Simulation summary

r2SCAN+D3(BJ) gives N substituting for S (site 1 of 8) in Hf2ZrNbS8 (P3m1) (1 in 24) an energy of substitution of 1.72 eV.

rev-vdW-DF2 predicts that a Bi-for-Sb substitution in LaNiSb (P63/mmc, #194) (1 in every 8 substituted) (remark: doubtful: it includes the strain energy of another functional's geometry) has an energy of substitution of 0.82 eV.

r2SCAN+rVV10 gives a S-for-O substitution (site 2 of 4) in SrBi2O4 (C2/m, #12) (1 in every 16 substituted) an energy of substitution of 1.84 eV.

MACE-MPA-0+D3(BJ) (machine-learned potential) gives a Hf-for-Bi substitution (site 2 of 2) in triclinic BiTaO4 (1 in every 4 substituted) an energy of substitution of -4.97 eV.

DFT (PBEsol) predicts that a Li-for-Ag substitution in Ba2AgZn3 (Fmmm, #69) (1 in every 4 substituted) has an energy of substitution of 0.56 eV.

r2SCAN meta-GGA gives Ni substituting for Cu in CoCuAl2 (Fm-3m) (1 in 8) an energy of substitution of -0.99 eV.

r2SCAN+D3(BJ) gives a S-for-O substitution in Ra2YOsO6 (Fm-3m, #225) (1 in every 18 substituted) (remark: not the ground state) an energy of substitution of 3.36 eV.

r2SCAN+SOC predicts that an In-for-Cd substitution (site 2 of 3) in Cd3ZnSe2Te2 (Pm, #6) (1 in every 12 substituted) (remark: doubtful: it includes the strain energy of another functional's geometry) has an energy of substitution of 1.02 eV.

r2SCAN meta-GGA gives a Li-for-Ni substitution in Sc4Ni2ZnGa (R-3m, #166) (1 in every 8 substituted) an energy of substitution of 0.73 eV.

HSE06 hybrid DFT predicts that a Nb-for-W substitution (site 2 of 3) in V6W5Mo (C2/m, #12) (1 in every 10 substituted) (remark: doubtful: it includes the strain energy of another functional's geometry) has an energy of substitution of 0.42 eV.

DFT (PBEsol) gives a Nb-for-S substitution in tavorite-type LiFeSO4F (1 in every 4 substituted) an energy of substitution of -4.03 eV.

r2SCAN meta-GGA gives Li substituting for Zn in TiCu4ZnAl2 (P4/mmm) (1 in 4) an energy of substitution of -0.27 eV.

TM predicts that Os substituting for Fe in FePd5Au2 (I4/mmm) (1 in 4) (remark: doubtful: it includes the strain energy of another functional's geometry) has an energy of substitution of 1.77 eV.

PET-OMat-S (machine-learned potential) predicts that an Au-for-Ni substitution (next to 4 Ni, 4 Pd and 4 Pt) in FePtPd2Ni4 (Pmmm, #47) (1 in every 16 substituted) has an energy of substitution of 0.32 eV.

DFT (PBEsol) gives a Br-for-Fe substitution (site 2 of 2) in hexagonal BaFeO3 (1 in every 6 substituted) (remark: doubtful) an energy of substitution of 5.62 eV.

DFT (PBEsol) gives a Fe-for-Mo substitution (site 2 of 3) in WMo3S2Se6 (Pmm2, #25) (1 in every 6 substituted) (remark: doubtful: it includes the strain energy of another functional's geometry) an energy of substitution of 2.55 eV.

MACE-MPA-0 (machine-learned potential) gives an Al-for-Pt substitution in BaPtZnIn (R3m, #160) (1 in every 8 substituted) an energy of substitution of 1.35 eV.

MACE-MPA-0 (machine-learned potential) gives a P-for-As substitution in VMn2As (Fm-3m, #225) (1 in every 8 substituted) an energy of substitution of -0.98 eV.

TM predicts that a Se-for-Te substitution (3-fold site) in SnSb2Te4 (R-3m, #166) (1 in every 16 substituted) (remark: doubtful: it includes the strain energy of another functional's geometry) has an energy of substitution of -0.12 eV.

DFT (PBEsol) gives an Al-for-Co substitution in CoGaGe (Pnma, #62) (1 in every 8 substituted) an energy of substitution of 1.13 eV.

DFT (PBEsol) gives a P-for-Ge substitution in CaMgGe (Pnma, #62) (1 in every 8 substituted) an energy of substitution of -0.60 eV.

SOGGA11 gives an Al-for-Mg substitution (12-fold site) in Mg2Ge (P4/nmm, #129) (1 in every 16 substituted) an energy of substitution of 0.28 eV.

vdW-DF2 predicts that a Bi-for-Pd substitution in Pd3In7 (Im-3m, #229) (1 in every 12 substituted) (remark: doubtful) has an energy of substitution of 1.81 eV.

r2SCAN+D3(BJ) predicts that a Ru-for-Nb substitution in Nb2O5 (P-1, #2) (1 in every 8 substituted) (remark: doubtful: it includes the strain energy of another functional's geometry) has an energy of substitution of 7.31 eV.